Simulation summary

RhPd14Sn [Amm2]; r2SCAN; net magnetization: 0.29 μB per atom
HgTl8S4 [R-3m]; r²SCAN+rVV10; occupied S 3p band center relative to the Fermi level: -3.02 eV